Relaxed structures from a DFT study of SiCl4 adsorbed on Si-terminated C54-TiSi2(111) precovered with 5.9 I per nm²

They can include metastable forms and reference structures, such as a clean host or a free molecule. Learned potentials proposed many of the starting structures, and made any amorphous part.

A slab (Cl4I8Si49Ti24), relaxed in rev-vdW-DF2 with the first 30 atoms held:
85
Lattice="11.8869 0 0 -3.2621 11.4608 0 0 0 27.5" pbc="T T F"
Si 0.07 2.651 6
Si 6.014 2.651 6
Si 2.945 6.471 6
Si 8.889 6.471 6
Si -0.123 10.292 6
Si 5.82 10.292 6
Si 3.042 1.896 6.934
Si 8.986 1.896 6.934
Si -0.026 5.716 6.934
Si 5.917 5.716 6.934
Si 2.849 9.536 6.934
Si 8.792 9.536 6.934
Ti 5.072 0.384 7.256
Ti 11.016 0.384 7.256
Ti 2.004 4.204 7.256
Ti 7.947 4.204 7.256
Ti -1.065 8.024 7.256
Ti 4.879 8.024 7.256
Ti -0.968 3.448 8.19
Ti 4.975 3.448 8.19
Ti 1.907 7.269 8.19
Ti 7.85 7.269 8.19
Ti -1.162 11.089 8.19
Ti 4.782 11.089 8.19
Si 1.062 1.936 8.512
Si 7.005 1.936 8.512
Si 3.937 5.757 8.512
Si 9.88 5.757 8.512
Si 0.868 9.577 8.512
Si 6.812 9.577 8.512
Si 3.962 1.22 9.427
Si 9.92 1.216 9.436
Si 0.896 5.035 9.444
Si 6.841 5.026 9.44
Si -2.161 8.87 9.432
Si 3.787 8.852 9.443
Si 2.926 3.463 9.726
Si 8.825 3.464 9.708
Si -0.186 7.302 9.721
Si 5.794 7.27 9.732
Si 2.682 11.116 9.709
Si 8.671 11.103 9.724
Si -0.029 2.729 10.505
Si 2.855 6.528 10.5
Si 8.755 6.497 10.495
Si 5.741 10.36 10.499
Si 5.922 2.649 10.637
Si -0.2 10.313 10.639
Ti 1.967 1.145 11.099
Ti 7.982 1.16 11.098
Ti -1.075 4.999 11.099
Ti 4.857 4.955 11.114
Ti 1.835 8.797 11.089
Ti 7.731 8.778 11.1
Ti 4.969 0.382 11.977
Ti 10.927 0.416 11.966
Ti 1.911 4.24 11.96
Ti 7.816 4.16 11.973
Ti 4.813 8.046 11.978
Ti -1.112 8.081 12.007
Si 3.849 2.651 12.158
Si 9.853 2.714 12.233
Si 0.837 6.522 12.219
Si 6.729 6.482 12.211
Si -2.269 10.309 12.15
Si 3.714 10.335 12.205
Si 3.195 6.269 12.849
Si 9.032 6.404 12.828
Si 6.071 10.081 12.843
Si 0.316 2.437 12.853
Si 5.886 3.031 13.246
Si -0.239 10.739 13.245
I 0.071 7.614 14.616
I 3.007 11.408 14.579
I 9.074 3.761 14.677
I 1.425 3.674 14.836
I 7.254 11.235 14.847
I 4.284 7.487 14.879
I 5.304 3.565 15.685
I -0.791 11.247 15.697
Cl 8.052 7.539 15.846
Si 8.49 7.165 17.804
Cl 10.129 5.963 17.917
Cl 6.901 6.242 18.674
Cl 8.868 8.931 18.74

A slab (Cl4I8Si49Ti24), relaxed in rev-vdW-DF2 with the first 30 atoms held:
85
Lattice="11.8869 0 0 -3.2621 11.4608 0 0 0 27.5" pbc="T T F"
Si 0.07 2.651 6
Si 6.014 2.651 6
Si 2.945 6.471 6
Si 8.889 6.471 6
Si -0.123 10.292 6
Si 5.82 10.292 6
Si 3.042 1.896 6.934
Si 8.986 1.896 6.934
Si -0.026 5.716 6.934
Si 5.917 5.716 6.934
Si 2.849 9.536 6.934
Si 8.792 9.536 6.934
Ti 5.072 0.384 7.256
Ti 11.016 0.384 7.256
Ti 2.004 4.204 7.256
Ti 7.947 4.204 7.256
Ti -1.065 8.024 7.256
Ti 4.879 8.024 7.256
Ti -0.968 3.448 8.19
Ti 4.975 3.448 8.19
Ti 1.907 7.269 8.19
Ti 7.85 7.269 8.19
Ti -1.162 11.089 8.19
Ti 4.782 11.089 8.19
Si 1.062 1.936 8.512
Si 7.005 1.936 8.512
Si 3.937 5.757 8.512
Si 9.88 5.757 8.512
Si 0.868 9.577 8.512
Si 6.812 9.577 8.512
Si 3.966 1.206 9.44
Si 9.909 1.215 9.444
Si 0.912 5.032 9.442
Si 6.851 5.05 9.432
Si -2.175 8.86 9.427
Si 3.783 8.857 9.436
Si 2.919 3.45 9.732
Si 8.826 3.482 9.721
Si -0.193 7.296 9.709
Si 5.797 7.283 9.724
Si 2.688 11.105 9.708
Si 8.676 11.103 9.726
Si -0.019 2.708 10.5
Si 5.88 2.677 10.495
Si 2.866 6.539 10.499
Si 5.721 10.37 10.505
Si 8.812 6.492 10.64
Si -0.215 10.289 10.637
Ti 1.982 1.135 11.114
Ti 7.936 1.179 11.099
Ti -1.04 4.977 11.088
Ti 4.856 4.958 11.1
Ti 1.845 8.8 11.098
Ti 7.716 8.785 11.098
Ti 4.941 0.34 11.972
Ti 10.924 0.42 11.96
Ti 1.939 4.226 11.978
Ti 7.9 4.26 12.007
Ti -1.168 8.022 11.977
Ti 4.79 8.057 11.966
Si 3.855 2.662 12.211
Si 9.85 2.702 12.217
Si 0.839 6.514 12.205
Si 6.744 6.488 12.151
Si -2.288 10.291 12.158
Si 3.716 10.354 12.234
Si 0.321 2.449 12.849
Si 6.158 2.584 12.829
Si 3.195 6.261 12.843
Si 6.066 10.078 12.854
Si 8.772 6.921 13.246
Si -0.252 10.671 13.246
I 9.089 3.798 14.613
I 0.131 7.585 14.579
I 2.937 11.401 14.677
I 4.379 7.414 14.847
I 7.174 11.316 14.836
I 1.416 3.664 14.879
I 8.22 7.427 15.699
I -0.833 11.202 15.686
Cl 5.201 3.721 15.86
Si 5.644 3.328 17.813
Cl 7.29 2.132 17.911
Cl 4.061 2.386 18.675
Cl 6.016 5.085 18.768

A slab (Cl4I8Si49Ti24), relaxed in rev-vdW-DF2 with the first 30 atoms held:
85
Lattice="11.8869 0 0 -3.2621 11.4608 0 0 0 27.5" pbc="T T F"
Si 0.07 2.651 6
Si 6.014 2.651 6
Si 2.945 6.471 6
Si 8.889 6.471 6
Si -0.123 10.292 6
Si 5.82 10.292 6
Si 3.042 1.896 6.934
Si 8.986 1.896 6.934
Si -0.026 5.716 6.934
Si 5.917 5.716 6.934
Si 2.849 9.536 6.934
Si 8.792 9.536 6.934
Ti 5.072 0.384 7.256
Ti 11.016 0.384 7.256
Ti 2.004 4.204 7.256
Ti 7.947 4.204 7.256
Ti -1.065 8.024 7.256
Ti 4.879 8.024 7.256
Ti -0.968 3.448 8.19
Ti 4.975 3.448 8.19
Ti 1.907 7.269 8.19
Ti 7.85 7.269 8.19
Ti -1.162 11.089 8.19
Ti 4.782 11.089 8.19
Si 1.062 1.936 8.512
Si 7.005 1.936 8.512
Si 3.937 5.757 8.512
Si 9.88 5.757 8.512
Si 0.868 9.577 8.512
Si 6.812 9.577 8.512
Si 3.962 1.219 9.427
Si 9.92 1.216 9.436
Si 0.897 5.035 9.444
Si 6.841 5.026 9.439
Si -2.161 8.87 9.432
Si 3.787 8.852 9.443
Si 2.926 3.462 9.726
Si 8.826 3.464 9.708
Si -0.185 7.302 9.722
Si 5.794 7.27 9.731
Si 2.683 11.115 9.709
Si 8.672 11.103 9.725
Si -0.029 2.729 10.506
Si 2.855 6.527 10.501
Si 8.755 6.499 10.493
Si 5.742 10.362 10.501
Si 5.921 2.648 10.635
Si -0.199 10.312 10.64
Ti 1.967 1.144 11.098
Ti 7.982 1.161 11.098
Ti -1.075 5 11.097
Ti 4.858 4.954 11.115
Ti 1.836 8.796 11.089
Ti 7.731 8.778 11.1
Ti 4.97 0.38 11.978
Ti 10.925 0.417 11.968
Ti 1.912 4.24 11.96
Ti 7.816 4.158 11.972
Ti 4.816 8.045 11.979
Ti -1.111 8.08 12.009
Si 3.849 2.65 12.156
Si 9.855 2.717 12.234
Si 0.838 6.523 12.222
Si 6.734 6.482 12.209
Si -2.27 10.309 12.151
Si 3.716 10.334 12.206
Si 3.197 6.268 12.85
Si 9.042 6.39 12.822
Si 6.075 10.076 12.845
Si 0.318 2.437 12.854
Si 5.887 3.022 13.244
Si -0.241 10.741 13.245
I 0.073 7.612 14.621
I 3.002 11.397 14.582
I 9.074 3.774 14.684
I 1.427 3.673 14.833
I 7.232 11.258 14.846
I 4.293 7.482 14.879
I 5.297 3.552 15.682
I -0.799 11.252 15.694
Cl 8.143 7.569 15.761
Si 7.976 7.583 17.795
Cl 6.387 8.753 18.31
Cl 7.679 5.685 18.459
Cl -2.205 8.344 18.599

A slab (Cl4I8Si49Ti24), relaxed in rev-vdW-DF2 with the first 30 atoms held:
85
Lattice="11.8869 0 0 -3.2621 11.4608 0 0 0 27.5" pbc="T T F"
Si 0.07 2.651 6
Si 6.014 2.651 6
Si 2.945 6.471 6
Si 8.889 6.471 6
Si -0.123 10.292 6
Si 5.82 10.292 6
Si 3.042 1.896 6.934
Si 8.986 1.896 6.934
Si -0.026 5.716 6.934
Si 5.917 5.716 6.934
Si 2.849 9.536 6.934
Si 8.792 9.536 6.934
Ti 5.072 0.384 7.256
Ti 11.016 0.384 7.256
Ti 2.004 4.204 7.256
Ti 7.947 4.204 7.256
Ti -1.065 8.024 7.256
Ti 4.879 8.024 7.256
Ti -0.968 3.448 8.19
Ti 4.975 3.448 8.19
Ti 1.907 7.269 8.19
Ti 7.85 7.269 8.19
Ti -1.162 11.089 8.19
Ti 4.782 11.089 8.19
Si 1.062 1.936 8.512
Si 7.005 1.936 8.512
Si 3.937 5.757 8.512
Si 9.88 5.757 8.512
Si 0.868 9.577 8.512
Si 6.812 9.577 8.512
Si 3.962 1.219 9.427
Si 9.92 1.216 9.436
Si 0.897 5.035 9.444
Si 6.841 5.026 9.44
Si -2.161 8.87 9.432
Si 3.787 8.852 9.443
Si 2.926 3.462 9.726
Si 8.826 3.464 9.708
Si -0.185 7.302 9.722
Si 5.794 7.27 9.731
Si 2.683 11.115 9.709
Si 8.672 11.103 9.725
Si -0.029 2.729 10.506
Si 2.855 6.527 10.501
Si 8.755 6.499 10.493
Si 5.742 10.362 10.501
Si 5.921 2.648 10.635
Si -0.199 10.312 10.64
Ti 1.967 1.144 11.099
Ti 7.982 1.161 11.097
Ti -1.075 5 11.097
Ti 4.858 4.954 11.115
Ti 1.836 8.796 11.089
Ti 7.731 8.778 11.1
Ti 4.97 0.38 11.978
Ti 10.925 0.417 11.968
Ti 1.912 4.24 11.959
Ti 7.816 4.157 11.972
Ti 4.815 8.045 11.979
Ti -1.112 8.08 12.009
Si 3.849 2.65 12.156
Si 9.856 2.717 12.234
Si 0.838 6.523 12.223
Si 6.734 6.482 12.209
Si -2.27 10.309 12.151
Si 3.716 10.334 12.206
Si 3.197 6.268 12.85
Si 9.042 6.39 12.823
Si 6.075 10.075 12.845
Si 0.318 2.436 12.854
Si 5.887 3.024 13.244
Si -0.241 10.741 13.245
I 0.071 7.612 14.622
I 3.002 11.398 14.582
I 9.074 3.774 14.684
I 1.427 3.673 14.833
I 7.231 11.258 14.846
I 4.288 7.483 14.878
I 5.297 3.555 15.682
I -0.799 11.252 15.694
Cl 8.13 7.568 15.769
Si 7.937 7.599 17.8
Cl 6.334 8.763 18.286
Cl 7.643 5.704 18.477
Cl -2.26 8.378 18.619

A slab (Cl4I8Si49Ti24), relaxed in rev-vdW-DF2 with the first 30 atoms held:
85
Lattice="11.8869 0 0 -3.2621 11.4608 0 0 0 27.5" pbc="T T F"
Si 0.07 2.651 6
Si 6.014 2.651 6
Si 2.945 6.471 6
Si 8.889 6.471 6
Si -0.123 10.292 6
Si 5.82 10.292 6
Si 3.042 1.896 6.934
Si 8.986 1.896 6.934
Si -0.026 5.716 6.934
Si 5.917 5.716 6.934
Si 2.849 9.536 6.934
Si 8.792 9.536 6.934
Ti 5.072 0.384 7.256
Ti 11.016 0.384 7.256
Ti 2.004 4.204 7.256
Ti 7.947 4.204 7.256
Ti -1.065 8.024 7.256
Ti 4.879 8.024 7.256
Ti -0.968 3.448 8.19
Ti 4.975 3.448 8.19
Ti 1.907 7.269 8.19
Ti 7.85 7.269 8.19
Ti -1.162 11.089 8.19
Ti 4.782 11.089 8.19
Si 1.062 1.936 8.512
Si 7.005 1.936 8.512
Si 3.937 5.757 8.512
Si 9.88 5.757 8.512
Si 0.868 9.577 8.512
Si 6.812 9.577 8.512
Si 3.947 1.198 9.437
Si 9.919 1.218 9.443
Si 0.886 5.039 9.441
Si 6.865 5.034 9.447
Si -2.169 8.87 9.436
Si 3.786 8.853 9.436
Si 2.896 3.455 9.714
Si -0.184 7.302 9.721
Si 5.796 7.277 9.715
Si 2.689 11.102 9.721
Si 8.664 11.11 9.724
Si 8.859 3.47 9.754
Si -0.07 2.686 10.495
Si 5.904 2.701 10.493
Si 2.858 6.52 10.487
Si 5.717 10.356 10.512
Si 8.804 6.501 10.596
Si -0.203 10.305 10.655
Ti 1.97 1.149 11.099
Ti 7.929 1.177 11.107
Ti 4.863 4.97 11.083
Ti 1.857 8.781 11.095
Ti 7.729 8.792 11.114
Ti -1.067 4.975 11.15
Ti 4.944 0.327 12
Ti 10.885 0.452 11.95
Ti 1.96 4.218 11.979
Ti 7.835 4.28 11.994
Ti -1.146 8.064 11.983
Ti 4.8 8.055 11.963
Si 6.747 6.525 12.143
Si -2.308 10.329 12.149
Si 9.757 2.742 12.235
Si 0.837 6.508 12.212
Si 3.887 2.659 12.272
Si 3.713 10.335 12.27
Si 6.212 2.441 12.843
Si 0.196 2.632 12.828
Si 3.173 6.307 12.834
Si 6.071 10.077 12.865
Si 8.898 6.699 13.161
Si -0.315 10.746 13.264
I 0.212 7.668 14.555
I 2.842 3.56 14.742
I 2.786 11.138 14.71
I 4.477 7.38 14.847
I 7.161 3.739 14.869
I 7.072 11.359 14.866
Cl -1.005 3.988 15.637
I 8.4 7.235 15.64
I -0.974 11.165 15.701
Si -0.516 4.034 17.619
Cl 0.863 5.496 17.941
Cl 0.26 2.228 18.148
Cl 9.693 4.41 18.705

A slab (Cl4I8Si49Ti24), relaxed in rev-vdW-DF2 with the first 30 atoms held:
85
Lattice="11.8869 0 0 -3.2621 11.4608 0 0 0 27.5" pbc="T T F"
Si 0.07 2.651 6
Si 6.014 2.651 6
Si 2.945 6.471 6
Si 8.889 6.471 6
Si -0.123 10.292 6
Si 5.82 10.292 6
Si 3.042 1.896 6.934
Si 8.986 1.896 6.934
Si -0.026 5.716 6.934
Si 5.917 5.716 6.934
Si 2.849 9.536 6.934
Si 8.792 9.536 6.934
Ti 5.072 0.384 7.256
Ti 11.016 0.384 7.256
Ti 2.004 4.204 7.256
Ti 7.947 4.204 7.256
Ti -1.065 8.024 7.256
Ti 4.879 8.024 7.256
Ti -0.968 3.448 8.19
Ti 4.975 3.448 8.19
Ti 1.907 7.269 8.19
Ti 7.85 7.269 8.19
Ti -1.162 11.089 8.19
Ti 4.782 11.089 8.19
Si 1.062 1.936 8.512
Si 7.005 1.936 8.512
Si 3.937 5.757 8.512
Si 9.88 5.757 8.512
Si 0.868 9.577 8.512
Si 6.812 9.577 8.512
Si 3.966 1.206 9.44
Si 9.909 1.215 9.444
Si 0.912 5.032 9.442
Si 6.851 5.05 9.432
Si -2.175 8.86 9.427
Si 3.783 8.857 9.436
Si 2.919 3.449 9.731
Si 8.826 3.482 9.721
Si -0.193 7.296 9.709
Si 5.797 7.282 9.723
Si 2.688 11.104 9.709
Si 8.676 11.103 9.726
Si -0.019 2.708 10.501
Si 5.88 2.677 10.496
Si 2.866 6.539 10.498
Si 5.721 10.37 10.505
Si 8.813 6.493 10.64
Si -0.215 10.289 10.637
Ti 1.982 1.135 11.114
Ti 7.936 1.179 11.099
Ti -1.039 4.977 11.088
Ti 4.856 4.958 11.1
Ti 1.845 8.8 11.098
Ti 7.716 8.786 11.098
Ti 4.941 0.34 11.972
Ti 10.924 0.42 11.96
Ti 1.939 4.226 11.978
Ti 7.901 4.261 12.006
Ti -1.168 8.022 11.977
Ti 4.79 8.056 11.966
Si 3.854 2.662 12.211
Si 9.851 2.702 12.216
Si 0.839 6.514 12.205
Si 6.744 6.488 12.15
Si -2.288 10.292 12.158
Si 3.716 10.354 12.234
Si 0.322 2.449 12.849
Si 6.158 2.586 12.829
Si 3.195 6.262 12.842
Si 6.067 10.078 12.853
Si 8.771 6.923 13.246
Si -0.252 10.672 13.246
I 9.096 3.805 14.61
I 0.131 7.585 14.579
I 2.934 11.394 14.676
I 4.382 7.41 14.847
I 7.171 11.318 14.837
I 1.423 3.663 14.878
I 8.22 7.431 15.699
I -0.834 11.202 15.686
Cl 5.224 3.718 15.881
Si 5.707 3.294 17.818
Cl 7.344 2.084 17.868
Cl 4.134 2.354 18.701
Cl 6.116 5.035 18.788

A slab (I8Si48Ti24), relaxed in rev-vdW-DF2 with the first 30 atoms held:
80
Lattice="11.8869 0 0 -3.2621 11.4608 0 0 0 27.5" pbc="T T F"
Si 0.07 2.651 6
Si 6.014 2.651 6
Si 2.945 6.471 6
Si 8.889 6.471 6
Si -0.123 10.292 6
Si 5.82 10.292 6
Si 3.042 1.896 6.934
Si 8.986 1.896 6.934
Si -0.026 5.716 6.934
Si 5.917 5.716 6.934
Si 2.849 9.536 6.934
Si 8.792 9.536 6.934
Ti 5.072 0.384 7.256
Ti 11.016 0.384 7.256
Ti 2.004 4.204 7.256
Ti 7.947 4.204 7.256
Ti -1.065 8.024 7.256
Ti 4.879 8.024 7.256
Ti -0.968 3.448 8.19
Ti 4.975 3.448 8.19
Ti 1.907 7.269 8.19
Ti 7.85 7.269 8.19
Ti -1.162 11.089 8.19
Ti 4.782 11.089 8.19
Si 1.062 1.936 8.512
Si 7.005 1.936 8.512
Si 3.937 5.757 8.512
Si 9.88 5.757 8.512
Si 0.868 9.577 8.512
Si 6.812 9.577 8.512
Si 3.969 1.207 9.442
Si 9.907 1.215 9.445
Si 0.91 5.031 9.441
Si 6.851 5.05 9.431
Si -2.174 8.86 9.428
Si 3.781 8.857 9.436
Si 2.917 3.448 9.724
Si 8.827 3.483 9.724
Si -0.191 7.296 9.71
Si 5.795 7.284 9.722
Si 2.691 11.107 9.71
Si 8.675 11.103 9.726
Si -0.024 2.7 10.498
Si 5.888 2.682 10.506
Si 2.861 6.537 10.494
Si 5.72 10.37 10.507
Si 8.816 6.491 10.639
Si -0.214 10.289 10.634
Ti 1.982 1.133 11.114
Ti 7.937 1.18 11.105
Ti -1.036 4.972 11.093
Ti 4.853 4.96 11.093
Ti 1.846 8.8 11.103
Ti 7.717 8.785 11.097
Ti 4.942 0.337 11.972
Ti 10.927 0.423 11.962
Ti 1.941 4.227 11.967
Ti 7.896 4.258 12.011
Ti -1.166 8.022 11.977
Ti 4.792 8.055 11.967
Si 6.747 6.489 12.144
Si 3.858 2.663 12.199
Si 9.848 2.704 12.228
Si 0.837 6.512 12.208
Si -2.288 10.291 12.156
Si 3.719 10.353 12.235
Si 0.319 2.468 12.848
Si 6.148 2.587 12.85
Si 3.19 6.264 12.836
Si 6.069 10.077 12.855
Si 8.773 6.924 13.243
Si -0.248 10.656 13.244
I 9.089 3.805 14.626
I 0.134 7.57 14.58
I 2.936 11.428 14.686
I 7.178 11.319 14.831
I 1.494 3.653 14.871
I 4.414 7.348 14.851
I 8.238 7.456 15.691
I -0.843 11.167 15.683
